First-principles data

Crystal	Symmetry	Method	Result
CdIr2Se4	Fd-3m	r²SCAN	formation energy relative to the convex hull 11 meV per atom; atomization energy per atom 4.11 eV atom⁻¹; volumetric mass density 8.75 g/cc; formation enthalpy with spin-orbit coupling -0.474 eV atom⁻¹
AlBa2MgPd2	#72	r²SCAN+rVV10	interband part of Im ε(ω) at a photon energy of 0.5 eV 69; interband part of Im ε(ω) at a photon energy of 0.75 eV 34; interband part of Im ε(ω) at a photon energy of 1 eV 27; interband part of Im ε(ω) at a photon energy of 1.25 eV 29; interband part of Im ε(ω) at a photon energy of 1.5 eV 25; interband part of Im ε(ω) at a photon energy of 2 eV 11
La3N6V2	#139	r²SCAN	plasma energy ħω_p 2.60 eV; Fermi velocity v_F (rms) 3.57 ×10⁵ m/s; electrical resistivity times electron MFP 31.5 ×10⁻¹⁶ Ω m²; ω_p,min 0.69 eV; maximum Drude plasma frequency 3.14 eV; best-axis ρλ 22.1 ×10⁻¹⁶ Ω m²
AlBeF5	#15	r²SCAN	m*_h (∥ [101]) 3.7 m_e; m*_h (∥ [10−1]) 4.6 m_e; effective hole mass parallel to b 9.5 m_e
C4H13Na5O16P2	C2/c	r²SCAN+rVV10	effective hole mass parallel to b 30 m_e; hole mass 12° off the ab-plane normal 50 m_e
AuCu4	#87	r²SCAN	3d-projected local density of states at the Fermi level per eV per copper atom 0.097; 5d-projected local density of states at the Fermi level per eV per gold atom 0.079
AgSO4·H2O	P-1	r²SCAN	single-crystal elastic constant C11 76.5 GPa; single-crystal elastic constant C12 29.5 GPa; single-crystal elastic constant C13 22.3 GPa; single-crystal elastic constant C22 55.1 GPa; single-crystal elastic constant C23 22.3 GPa; single-crystal elastic constant C33 42.6 GPa
NiRhSc2	#225	r²SCAN	reflectance dip wavelength 520 nm; dip reflectance 29 %